polar orthorhombic (Pca2_1) HfO₂, Ce on 12.5% of cation sites, dopants filling adjacent cation planes in turn, planes normal to the polar phase's c axis (stress-free, Hf28Ce4O64 cell, uniform polarization reversal with the polar and spacer layers swapping roles) was studied in HSE06 on r2SCAN+rVV10 geometries (remark: another path to the same state is lower), where its calculated electronic band gap (at the transition state) equals 4.00 eV.
Within HSE06 on r2SCAN+rVV10 geometries, barium-doped ZrO₂ in the polar Pca2_1 phase, Ba on 3.12% of cation sites with compensating V_O on 1.56% of O sites ((001) film at +3% biaxial strain, one quasi-random Zr31BaO63 cell, uniform polarization reversal with oxygen crossing the cation planes, through Pbcm) is found to have a calculated electronic band gap (at the transition state) of 4.33 eV.
Within rev-vdW-DF2, single-layer MoSe₂ encapsulated by one WSe₂ layer on each side in an AbA CaC AbA sequence (sites lettered from the bottom, anions in capitals, strained to a common lattice) (remark: not checked against measurements) is found to have a calculated electronic band gap of 1.08 eV.
t-ZrO₂ (space group P42/nmc) co-doped with 3.12% Y and 3.12% Sc on cation sites plus 1.56% compensating V_O per O site (stress-free, one quasi-random Zr30YScO63 cell) was studied in DFT (PBEsol) (remark: not checked against measurements), where its calculated electronic band gap (counting any defect levels) equals 3.92 eV.
Within r2SCAN+rVV10, wurtzite GaN co-doped with Ca (12.5% of cation sites) and Si (12.5% of cation sites) (stress-free, one quasi-random Ga36Ca6Si6N48 cell) (remark: the same calculation in HSE06 missed its lab check) is found to have a calculated electronic band gap (counting any defect levels) of 1.71 eV.
Within DFT (PBEsol), (Mg, Ti) co-doped layered hexagonal AlN with 4.17% Mg and 4.17% Ti on the cation sites, layers held flat (stress-free, one quasi-random Al44Mg2Ti2N48 cell) (remark: the same calculation in HSE06 missed its lab check) is found to have a calculated electronic band gap (counting any defect levels) of 1.77 eV.
Within r2SCAN+rVV10, a 180° wall with an (010) wall plane in the polar o-phase (Pca2_1) of HfO₂ (with the tetragonal pattern reversed and the polar layers in register, which is locally Pbca, at -3% biaxial strain across the polar axis) (remark: not checked against measurements) is found to have a calculated electronic band gap (of a single domain, on the supercell's k-mesh) of 4.90 eV, a calculated electronic band gap (with the walls, on the supercell's k-mesh) of 4.86 eV, a valence band maximum referenced to the monodomain VBM of -0.02 eV and a change in conduction band minimum from the single-domain value of -0.06 eV.
a bilayer of WSSe (Se-W-S from the bottom) on MoSSe (Se-Mo-S from the bottom) in AbA BcB stacking (sites lettered from the bottom, anions in capitals, strained to a common lattice) was studied in DFT-LDA (remark: not checked against measurements), where its calculated electronic band gap equals 0.80 eV.
(La, Al) co-substituted perovskite SrTiO₃ (2 La on Sr sites and 2 Al on Ti sites per 8 formula units) (one quasi-random cell, stress-free, space group Amm2) was studied in HSE06 on r2SCAN+rVV10 geometries (remark: not checked against measurements), where its calculated electronic band gap equals 3.38 eV.
rock salt-type Al₀.₇₅Sc₀.₂₅N:La (4.17% of cations) (stress-free, one quasi-random Al34Sc12La2N48 cell) was studied in DFT (PBEsol) (remark: the same calculation in HSE06 missed its lab check), where its calculated electronic band gap (counting any defect levels) equals 1.05 eV.
zincblende AlN with 33.3% Er cation substitution (stress-free, one quasi-random Al32Er16N48 cell) was studied in r2SCAN+rVV10 (remark: the same calculation in HSE06 missed its lab check; 4f levels left out), where its calculated electronic band gap (counting any defect levels) equals 3.07 eV.
Within HSE06 hybrid DFT, wurtzite Al₀.₇₅Sc₀.₂₅N co-doped with Mg (8.33% of cation sites) and Ti (8.33% of cation sites) (stress-free, one quasi-random Al28Sc12Ti4Mg4N48 cell) (remark: this method missed its lab check) is found to have a calculated electronic band gap (counting any defect levels) of 3.19 eV.
Within HSE06 on r2SCAN+rVV10 geometries, Hf₀.₅Zr₀.₅O₂ with the monoclinic P21/c structure, Y acceptors on 6.25% of the cation sublattice, O-site vacancies (1.56%) providing charge compensation (clamped to the polar phase's (111) plane at +2% biaxial strain, in its own lowest orientation, one quasi-random Hf15Zr15Y2O63 cell) (remark: not checked against measurements) is found to have a calculated electronic band gap (counting any defect levels) of 5.24 eV.
Ga-doped wurtzite Al₀.₆₇Sc₀.₃₃N with Ga on 8.33% of cation sites ((0001) film at -3% biaxial strain, one quasi-random Al28Sc16Ga4N48 cell, lowest unconstrained path found for polarization reversal in 48 formula units) was studied in HSE06 on r2SCAN+rVV10 geometries, where its calculated electronic band gap (at the transition state) equals 4.27 eV.
Within HSE06 on r2SCAN+rVV10 geometries, antipolar orthorhombic (Pbca) ZrO2 with Si on 6.25% of the cation sites (clamped to the polar phase's (111) plane at -2% biaxial strain, in its own lowest orientation, one quasi-random Zr30Si2O64 cell) (remark: not checked against measurements) is found to have a calculated electronic band gap (counting any defect levels) of 5.16 eV.
Within DFT-LDA, barium-doped Hf₀.₅Zr₀.₅O₂ in the polar Pca2_1 phase, Ba on 3.12% of cation sites with compensating V_O on 1.56% of O sites ((001) film at -3% biaxial strain, one quasi-random Zr16Hf15BaO63 cell) (remark: not checked against measurements) is found to have a calculated electronic band gap (counting any defect levels) of 3.81 eV.
Within HSE06 on r2SCAN+rVV10 geometries, La,Mo-codoped polar orthorhombic HfO₂ (Pca2₁) with 12.5% La and 6.25% Mo on the cation sites (stress-free, one quasi-random Hf26La4Mo2O64 cell, uniform polarization reversal with oxygen crossing the cation planes, through Pbcm) is found to have a calculated electronic band gap (at the transition state) of 2.59 eV.
Within HSE06 hybrid DFT, P21/c-phase ZrO₂ doped with germanium (6.25% of cations) and containing uncompensated oxygen vacancies (3.12% of oxygen sites) (stress-free, one quasi-random Zr30Ge2O62 cell) (remark: not checked against measurements) is found to have a calculated electronic band gap (counting any defect levels) of 3.27 eV.
polar orthorhombic (Pca21) HfO2 with uncompensated vacancies on 1.56% of the O sites (clamped to the polar phase's (111) plane at +2% biaxial strain, in its own lowest orientation, Hf32O63 cell) was studied in HSE06 on r2SCAN+rVV10 geometries (remark: not checked against measurements), where its calculated electronic band gap (counting any defect levels) equals 2.64 eV.
rutile-phase TiO₂ ((101) film at +1% biaxial strain, space group P1) was studied in DD-PBE0 on r2SCAN+rVV10 geometries (remark: not checked against measurements; its symmetry isn't settled), where its calculated electronic band gap equals 3.03 eV.
cobalt-doped ZrO₂ in the polar Pca2_1 phase, Co on 9.38% of cation sites with compensating V_O on 4.69% of O sites (stress-free, one quasi-random Zr29Co3O61 cell) was studied in r2SCAN+rVV10 (remark: not checked against measurements), where its calculated electronic band gap (counting any defect levels) equals 1.88 eV.
wurtzite Al0.75Sc0.25N with Ga on 8.33% of the cation sites ((0001) film at +3% biaxial strain, one quasi-random Al32Sc12Ga4N48 cell) was studied in DFT (PBEsol) (remark: the same calculation in HSE06 missed its lab check), where its calculated electronic band gap (counting any defect levels) equals 2.81 eV.
Sc-doped layered hexagonal AlN (27.1% of cation sites, layers held flat) (clamped to the wurtzite phase's (0001) plane at +1% biaxial strain, one quasi-random Al35Sc13N48 cell) was studied in HSE06 on r2SCAN+rVV10 geometries (remark: this method missed its lab check), where its calculated electronic band gap (counting any defect levels) equals 2.79 eV.
antipolar orthorhombic (Pbca) ZrO2 with Sb on 12.5% of the cation sites and compensating vacancies on 3.12% of the O sites (stress-free, one quasi-random Zr28Sb4O62 cell) was studied in HSE06 on r2SCAN+rVV10 geometries (remark: not checked against measurements), where its calculated electronic band gap (counting any defect levels) equals 3.07 eV.
Within HSE06 on r2SCAN+rVV10 geometries, layered hexagonal (held flat) AlN with Gd on 33.3% of the cation sites (clamped to the wurtzite phase's (0001) plane at -2% biaxial strain, one quasi-random Al32Gd16N48 cell) (remark: this method missed its lab check; 4f levels left out) is found to have a calculated electronic band gap (counting any defect levels) of 2.76 eV.
Within r2SCAN+rVV10, wurtzite AlN co-doped with Zn (8.33% of cation sites) and Sn (8.33% of cation sites) (stress-free, one quasi-random Al40Zn4Sn4N48 cell) (remark: the same calculation in HSE06 missed its lab check) is found to have a calculated electronic band gap (counting any defect levels) of 2.62 eV.
a B1-SrO/B1-BaO (110) superlattice (2 and 2 cation planes in turn, stress-free, space group Pmmn) was studied in DD-PBE0 on r2SCAN+rVV10 geometries (remark: not checked against measurements), where its calculated electronic band gap equals 4.30 eV.
Within HSE06 on r2SCAN+rVV10 geometries, Lu-doped tetragonal (P42/nmc) Hf₀.₅Zr₀.₅O₂ with Lu on 6.25% of cation sites and compensating vacancies on 1.56% of O sites (clamped to the polar phase's (111) plane at +2% biaxial strain, in its own lowest orientation, one quasi-random Hf15Zr15Lu2O63 cell) (remark: not checked against measurements; the tetragonal cell is distorted, and is tetragonal only on average) is found to have a calculated electronic band gap (counting any defect levels) of 5.60 eV.
polar o-Hf₀.₅Zr₀.₅O₂ with 6.25% of the cations replaced by Ge (clamped to the polar phase's (001) plane at 0% biaxial strain, in its own lowest orientation, one quasi-random Hf15Zr15Ge2O64 cell) was studied in HSE06 on r2SCAN+rVV10 geometries (remark: not checked against measurements), where its calculated electronic band gap (counting any defect levels) equals 5.55 eV.
the tetragonal P42/nmc phase of ZrO₂ with 12.5% of its cations replaced by Ge atoms clustered on adjacent sites (stress-free, Zr28Ge4O64 cell) was studied in HSE06 on r2SCAN+rVV10 geometries (remark: not checked against measurements), where its calculated electronic band gap (counting any defect levels) equals 5.35 eV.
wurtzite MgS, 180° domain wall, (112̄0) wall plane (the armchair inversion boundary) was studied in r2SCAN+rVV10 (remark: not checked against measurements; small changes of the gap are unreliable), where its calculated electronic band gap (of a single domain, on the supercell's k-mesh) equals 4.12 eV, its calculated electronic band gap (with the walls, on the supercell's k-mesh) equals 4.05 eV, its valence band maximum referenced to the monodomain VBM equals 0.08 eV and its change in conduction band minimum from the single-domain value equals 0.01 eV.
non-polar orthorhombic (Pbcn) HfO2 with Al on 12.5% of the cation sites and compensating vacancies on 3.12% of the O sites (stress-free, one quasi-random Hf28Al4O62 cell) was studied in r2SCAN meta-GGA (remark: not checked against measurements), where its calculated electronic band gap (counting any defect levels) equals 4.53 eV.